Calculations on a P_C center (next to 3 Mo and 3 Ta) in Ta2Mo5C3N4 [P-6m2] (16.7% P doping) with LDA yield a density of states within about 0.4 eV of the Fermi level of 0.449 states/eV per atom. Calculations on a Hf_Ti center (site 6 of 6) in Ti2CN [P3m1] (1/24 substitution) with vdW-DF3-opt2 yield a density of states within about 0.4 eV of the Fermi level of 0.317 states/eV per atom. With PET-OMat-S (machine-learned potential), we obtain for a (100)-oriented surface of TiAl3-type VPd3 (d_slab = 5.7 Å) (remark: not the ground state) a surface energy of 1.85 J/m². With PET-OMAD-S+D3(BJ) (machine-learned potential), we obtain for a S_Se[0] center in YAgSSe [Cmm2] (32-atom supercell, referenced to the pure elements) a defect formation energy of -0.52 eV. Calculations on P substituting for S (site 3 of 3) in Ba2HgS3 [Pnma] (8.33% P) with HSE06 (remark: doubtful) yield a calculated widest gap near the Fermi level of 1.003 eV. Calculations on the (11-20) surface of Ti4AlGeN2 [P-6m2] (6.0 Å film) with HSE06 yield a work function of 3.46 eV. Calculations on NiPt2I9 [P321] with PBEsol yield a net moment of 0.08 μB per atom. Calculations on a N_i[0] center in Sc2GaAlN4 [I-4] (32 atoms/cell) with PBEsol yield a net spin moment of the cell of 1 μB and a largest spin moment on one atom of 0.160 μB. Calculations on V2Ru [P-3m1] with PBEsol yield an elastic constant C33 of 386.4 GPa, an elastic constant C44 of 139.0 GPa, a Poisson's ratio (Hill average) of 0.305, a longitudinal speed of sound in a polycrystal of 6.896 km/s, a transverse speed of sound in a polycrystal of 3.653 km/s and an elastic Debye temperature of 517.5 K. Calculations on a (10-10)-oriented surface of Zr3Ir2RhGa3 [P-62m] (d_slab = 12.4 Å) with HSE06 yield a calculated band gap of 0.00 eV. Calculations on La2Pt4Al3Si [P-4m2] with HSEsol yield a density of states within about 0.4 eV of the Fermi level of 0.475 states/eV per atom. With LDA, we obtain for Mg2InBi [P4/mmm] a density of states within about 0.4 eV of the Fermi level of 0.399 states/eV per atom. With r2SCAN, we obtain for Pt2AgS4 [I41/amd] a density of states within about 0.4 eV of the Fermi level of 0.532 states/eV per atom. Calculations on an atomically thin sheet of ZrSnSe4 [P2/c] (2L) with HSEsol (remark: doubtful: this k-mesh is coarse for a metal) yield an ionization potential of 6.59 eV. With HSE06, we obtain for a neutral P vacancy (site 3 of 4) in InAl6P7 [I-4m2] (28-atom cell) a calculated widest gap near the Fermi level of 1.251 eV and a calculated gap between filled and empty levels of 0.000 eV. Calculations on the (100) surface of YFeF6 [C2/m] (7.9 Å film) with PBEsol yield a mean distance to the nearest neighbour of 1.926 Å, a distance between the film's outermost nuclei of 8.393 Å and a shortest distance between two atoms of 1.779 Å. With r2SCAN, we obtain for a Sb_Sn center (4-fold site) in Sr2Ag4GaSn3 [C222] (1/9 substitution) (remark: doubtful: it includes the strain energy of another functional's geometry) a substitution energy of -0.27 eV. Calculations on Ag3InSn2 [Cmcm] with HSE06 yield a density of states within about 0.4 eV of the Fermi level of 0.291 states/eV per atom. Calculations on Mg3Ru [I4/mmm] with HISS yield a calculated band gap of 0.00 eV. Calculations on an Ir_Co center in LaCo [P6_3/mmc] (1/16 substitution) with PBEsol yield a lattice constant a of 4.672 Å, a lattice constant c of 4.612 Å, a mean distance from the doped site to its 2 nearest neighbours of 2.388 Å and a change in volume per atom of 1.173 %. Calculations on an atomically thin sheet of Ti2TeSe6 [C2/m] (2L) with HSE06+D3(BJ) yield an ionization potential of 5.61 eV. With PBEsol, we obtain for a Rh_W[0] center in WRh7 [Fm-3m] (supercell of 32 atoms, under rhodium-rich conditions) a defect formation energy of 0.00 eV. Calculations on Ba3ZnNi2O6 [C2] with r2SCAN yield a volume of 16.6 Å³ per atom. Calculations on Ti4MoWSe2Te10 [Cm] with r2SCAN yield a density of states within about 0.4 eV of the Fermi level of 0.695 states/eV per atom. Calculations on a Mn_Na[0] center (site 1 of 3) in Na2MnSiSe4 [P-4] (32-atom supercell, referenced to the pure elements) with r2SCAN yield a defect formation energy of 2.27 eV. With AM05, we obtain for RhNi2Zn3 [P4/mmm] a density of states within about 0.2 eV of the Fermi level of 0.350 states/eV per atom. Calculations on a (001) thin film of Au4Cu2Zn3 (film thickness ~12 Å, plane indexed on the ordered lattice, Ag replacing the outermost Au atoms) with PBEsol yield a density of states within about 0.2 eV of the Fermi level of 0.282 states/eV per atom. Calculations on a (11-20)-oriented surface of LaPdAuIn [R3m] (d_slab = 9.4 Å) with HSE06 (remark: doubtful: it includes the strain energy of another functional's geometry) yield a surface energy of 0.97 J/m². With PET-OMat-S (machine-learned potential), we obtain for the (11-20) surface of GaBNP [P3m1] (9.5 Å film) a surface energy of 0.95 J/m². With HSE06, we obtain for the (110) surface of Ca2NH [Fd-3m] (8.8 Å film) an ionization potential of 2.75 eV. With MGGAC, we obtain for a C_As center in BaPdAsO5 [C2/c] (1/4 substitution) (remark: doubtful: the moment doesn't fit the electron count, so bands are partly filled on this k-mesh) a calculated widest gap near the Fermi level of 0.918 eV and a calculated gap between filled and empty levels of 0.000 eV. Calculations on HfTa3V8 [P3m1] with PET-MAD-S 1.6 (machine-learned potential) yield an elastic constant C44 of 62.72 GPa and a Poisson's ratio (Hill average) of 0.330.